Simulation summary

Compound; Functional; Remark; Exchange rate per path with a surface atom at 25 °C [s⁻¹]; Exchange rate per path with a surface atom at 100 °C [s⁻¹]; Exchange rate per path with a surface atom at 250 °C [s⁻¹]; Exchange rate per path with a surface atom at 400 °C [s⁻¹]
single Ru adatom on the Cu_0.75Pd_0.25 top layer of Cu(100); transition-state theory on RPBE with r2SCAN+rVV10's prefactor; "not checked against measurements; the added element's arrangement is assumed; the prefactor is assumed, and may be tenfold off"; 410; 43000; 8.5e+06; 1.6e+08